Task: estimate the r2SCAN+rVV10 result for the reaction Si-N + H2 → Si-H + H-N of one molecule with one Si-N bond in amorphous Si40O40N18C10H14 cell representing SiOCN with 11 at.% H (attack on Si with 2 O, 1 N and 1 C ligands, at one bond of length 1.73 Å selected for a low TS, leaving N bridging 3 Si at 107° and 135° relative to the bond) (remark: this method missed its lab check on reaction energies; the glass is a bond-switching model; the attacked bond doesn't fully break).
Answer: reaction free energy ΔG (T = 25 °C, p = 1 bar for each gas) 2.06 eV, reaction free energy ΔG (T = 400 °C, p = 1 bar for each gas) 2.56 eV and reaction free energy ΔG (T = 900 °C, p = 1 bar for each gas) 3.24 eV

Task: estimate the r2SCAN+rVV10 result for the reaction Si-CH3 + CH3OH → Si-OCH3 + CH4 of one molecule with one Si-CH3 bond in organosilicate glass (SiCOH) with two methyl groups to three Si (modelled as Si27C18O45H54) (at one 1.84 Å bond picked for a low transition state and for a low product, with the attacked Si bonded to 3 O and 1 C, and the leaving C to 3 H and 1 Si at angles of 109°, 112° and 112° to the bond) (remark: this method missed its lab check on reaction energies; the glass is a bond-switching model).
Answer: free energy change of the reaction at 25 °C with the by-product evolved as gas and every gaseous species at 1 bar -1.33 eV, free energy change of the reaction at 400 °C with the by-product evolved as gas and every gaseous species at 1 bar -1.22 eV and free energy change of the reaction at 900 °C with the by-product evolved as gas and every gaseous species at 1 bar -1.07 eV

Task: estimate the r2SCAN+rVV10 result for the reaction Si-N + H2O → Si-OH + H-N of one molecule with one Si-N bond in amorphous Si28B24N54C8H10 cell representing SiBCN with 8 at.% H (at one 1.81 Å bond picked for a low product, with the attacked Si bonded to 4 N, and the leaving N to 2 B and 1 Si at angles of 98° and 110° to the bond) (remark: this method missed its lab check on reaction energies; the glass is a bond-switching model; this glass's gap and easiest reactions may be those of defects; the molecule splits at another bond first).
Answer: reaction free energy ΔG (T = 25 °C, p = 1 bar for each gas) -2.67 eV, reaction free energy ΔG (T = 400 °C, p = 1 bar for each gas) -2.05 eV and reaction free energy ΔG (T = 900 °C, p = 1 bar for each gas) -1.27 eV

Q: What does r2SCAN+rVV10 give for the reaction Si-O + HF → Si-F + H-O of one molecule with one Si-O bond in non-crystalline Al2SiO5 (attack on the Si of one SiO4 unit, at a 1.61 Å bond selected for a low-lying product, leaving O shared by 1 Si and 1 Al at an angle of 155°) (remark: this method missed its lab check on reaction energies; a learned potential made the glass; other bonds change too; the search is unsure in glasses with a metal; the molecule splits at another bond first)?
A: The reaction free energy ΔG (T = 25 °C, p = 1 bar for each gas) is -0.67 eV, the reaction free energy ΔG (T = 400 °C, p = 1 bar for each gas) is -0.07 eV and the reaction free energy ΔG (T = 900 °C, p = 1 bar for each gas) is 0.69 eV.

Task: estimate the r2SCAN+rVV10 result for the reaction Si-Si + HF → Si-F + H-Si of one molecule with one Si-Si bond in hydrogenated amorphous silicon carbide (SiC:H) with 42% H (modelled as Si40C44H60) (at one 2.21 Å bond picked as typical, with the attacked Si bonded to 1 H, 2 C and 1 Si, and the leaving Si to 3 C and 1 Si at angles of 88°, 100° and 115° to the bond) (remark: this method missed its lab check on reaction energies; the glass is a bond-switching model; other bonds change too; the attacked bond doesn't fully break).
Answer: reaction free energy ΔG (T = 25 °C, p = 1 bar for each gas) 0.38 eV, reaction free energy ΔG (T = 400 °C, p = 1 bar for each gas) 0.97 eV and reaction free energy ΔG (T = 900 °C, p = 1 bar for each gas) 1.74 eV

Q: What does r2SCAN+rVV10 give for the reaction Si-Si + H2O → Si-OH + H-Si of one molecule with one Si-Si bond in silicon-rich amorphous SiN:H containing 13 at.% hydrogen (modeled as Si52N56H16) (for cleavage of one 2.26 Å bond chosen for its low TS energy, with attack on Si bound to 3 N and 1 Si, the leaving-group Si joined to 3 N and 1 Si at 96°, 109° and 122° to the cleaved bond) (remark: this method missed its lab check on reaction energies; the glass is a bond-switching model)?
A: The reaction free energy ΔG (T = 25 °C, p = 1 bar for each gas) is -0.80 eV, the reaction free energy ΔG (T = 400 °C, p = 1 bar for each gas) is -0.19 eV and the reaction free energy ΔG (T = 900 °C, p = 1 bar for each gas) is 0.58 eV.

Task: estimate the r2SCAN+rVV10 result for the reaction Si-N + H2 → Si-H + H-N of one molecule with one Si-N bond in hydrogenated amorphous silicon carbon nitride (SiCN:H) with 39 at.% H (model composition Si36N22C28H54) (one typical site, r(Si–N) = 1.78 Å, CN of attacked Si = 3 N + 1 C, CN of leaving N = 3 Si, θ(Si–N–Si) = 120°, 125° from the reacting bond) (remark: this method missed its lab check on reaction energies; the glass is a bond-switching model).
Answer: reaction free energy ΔG (T = 25 °C, p = 1 bar for each gas) 1.63 eV, reaction free energy ΔG (T = 400 °C, p = 1 bar for each gas) 2.14 eV and reaction free energy ΔG (T = 900 °C, p = 1 bar for each gas) 2.84 eV

Task: estimate the r2SCAN+rVV10 result for the reaction Hf-O + NH3 → Hf-NH2 + H-O of one molecule with one Hf-O bond in non-crystalline HfSiO4 (local geometry of one site picked for low-energy transition and final states: 1.97 Å bond from the attacked Hf (6 O ligands) to the leaving O (bound to 2 Hf, 107° apart)) (remark: this method missed its lab check on reaction energies; a learned potential made the glass; other bonds change too; the search is unsure in glasses with a metal; the attacked bond doesn't fully break).
Answer: reaction free energy ΔG (T = 25 °C, p = 1 bar for each gas) -0.56 eV, reaction free energy ΔG (T = 400 °C, p = 1 bar for each gas) 0.06 eV and reaction free energy ΔG (T = 900 °C, p = 1 bar for each gas) 0.83 eV

Task: estimate the r2SCAN+rVV10 result for the reaction Si-H + NH3 → Si-NH2 + H2 of one molecule with one Si-H bond in hydrogenated silicon nitride glass (SiN:H, H atomic fraction 20%) represented by Si44N62H26 (attack at a single representative 1.48 Å bond, on a four-coordinate Si with H at 1.48 Å and N at 1.73, 1.74 and 1.81 Å, departing H bound to 1 Si) (remark: this method missed its lab check on reaction energies; the glass is a bond-switching model; includes a lasting rearrangement of the glass).
Answer: free energy change of the reaction at 25 °C with the by-product evolved as gas and every gaseous species at 1 bar -0.40 eV, free energy change of the reaction at 400 °C with the by-product evolved as gas and every gaseous species at 1 bar -0.27 eV and free energy change of the reaction at 900 °C with the by-product evolved as gas and every gaseous species at 1 bar -0.16 eV

Task: estimate the r2SCAN+rVV10 result for the reaction Si-O + HBr → Si-Br + H-O of one molecule with one Si-O bond in phosphosilicate glass (PSG) with P:Si = 1:8 (Si32P4O74 model) (one site chosen for a low-lying TS, d(Si–O) = 1.63 Å, ∠Si–O–Si = 127°, 4 O on the attacked Si, 2 Si on the leaving O) (remark: this method missed its lab check on reaction energies; the glass is a bond-switching model).
Answer: reaction free energy ΔG (T = 25 °C, p = 1 bar for each gas) 0.84 eV, reaction free energy ΔG (T = 400 °C, p = 1 bar for each gas) 1.39 eV and reaction free energy ΔG (T = 900 °C, p = 1 bar for each gas) 2.10 eV

Task: estimate the r2SCAN+rVV10 result for the reaction Si-CH3 + HF → Si-F + CH4 of one molecule with one Si-CH3 bond in organosilicate glass (SiCOH) with one methyl group to each Si (modelled as Si22C22O33H66) (at one 1.85 Å bond picked for a low transition state, with the attacked Si bonded to 2 O and 2 C, and the leaving C to 3 H and 1 Si at angles of 111°, 111° and 113° to the bond) (remark: this method missed its lab check on reaction energies; the glass is a bond-switching model).
Answer: free energy change of the reaction at 25 °C with the by-product evolved as gas and every gaseous species at 1 bar -1.60 eV, free energy change of the reaction at 400 °C with the by-product evolved as gas and every gaseous species at 1 bar -1.56 eV and free energy change of the reaction at 900 °C with the by-product evolved as gas and every gaseous species at 1 bar -1.48 eV

Task: estimate the r2SCAN+rVV10 result for the reaction Si-N + HF → Si-F + H-N of one molecule with one Si-N bond in non-crystalline Si3N4 (scission of a representative 1.74 Å bond, with 4 N around the attacked silicon and 3 Si around the leaving nitrogen, whose other bonds lie 93° and 145° from it) (remark: this method missed its lab check on reaction energies; a learned potential made the glass; the molecule splits at another bond first; the attacked bond doesn't fully break).
Answer: reaction free energy ΔG (T = 25 °C, p = 1 bar for each gas) 0.59 eV, reaction free energy ΔG (T = 400 °C, p = 1 bar for each gas) 1.20 eV and reaction free energy ΔG (T = 900 °C, p = 1 bar for each gas) 2.00 eV

Q: What does r2SCAN+rVV10 give for the reaction Si-O + H2O → Si-OH + H-O of one molecule with one Si-O bond in amorphous Y2Si2O7 (at one 1.7 Å bond picked for a low product, with the attacked Si bonded to 4 O, and the leaving O to 2 Si and 1 Y at angles of 128° and 139° to the bond) (remark: this method missed its lab check on reaction energies; a learned potential made the glass; other bonds change too; the search is unsure in glasses with a metal)?
A: The reaction free energy ΔG (T = 25 °C, p = 1 bar for each gas) is -0.49 eV, the reaction free energy ΔG (T = 400 °C, p = 1 bar for each gas) is 0.18 eV and the reaction free energy ΔG (T = 900 °C, p = 1 bar for each gas) is 1.04 eV.

Task: estimate the r2SCAN+rVV10 result for the reaction Si-O + HF → Si-F + H-O of one molecule with one Si-O bond in non-crystalline SiO2 (scissile bond of 1.65 Å chosen to give a low-energy product, attacked Si center 4-fold coordinated by O, departing O 2-fold by Si with a bond angle of 157°) (remark: this method missed its lab check on reaction energies; a learned potential made the glass).
Answer: reaction free energy ΔG (T = 25 °C, p = 1 bar for each gas) -0.68 eV, reaction free energy ΔG (T = 400 °C, p = 1 bar for each gas) -0.12 eV and reaction free energy ΔG (T = 900 °C, p = 1 bar for each gas) 0.60 eV

Q: What does r2SCAN+rVV10 give for the reaction P-O + H2 → P-H + H-O of one molecule with one P-O bond in Si28B6P4O75 glass (a borophosphosilicate with Si, B and P in the atomic proportions 14:3:2) (attack on P in one PO4 unit, breaking a representative 1.56 Å bond to the O that bridges 1 P and 1 Si at 147°) (remark: this method missed its lab check on reaction energies; the glass is a bond-switching model)?
A: The reaction free energy ΔG (T = 25 °C, p = 1 bar for each gas) is 0.76 eV, the reaction free energy ΔG (T = 400 °C, p = 1 bar for each gas) is 1.25 eV and the reaction free energy ΔG (T = 900 °C, p = 1 bar for each gas) is 1.92 eV.

Task: estimate the r2SCAN+rVV10 result for the reaction Si-O + H2 → Si-H + H-O of one molecule with one Si-O bond in SiCO glass without hydrogen (carbon content 9 at.%, represented by Si42C10O64) (one representative site, d(Si–O) = 1.63 Å, ∠Si–O–Si = 134°, attacked Si bound to 4 O, leaving O to 2 Si) (remark: this method missed its lab check on reaction energies; the glass is a bond-switching model).
Answer: reaction free energy ΔG (T = 25 °C, p = 1 bar for each gas) 2.22 eV, reaction free energy ΔG (T = 400 °C, p = 1 bar for each gas) 2.70 eV and reaction free energy ΔG (T = 900 °C, p = 1 bar for each gas) 3.36 eV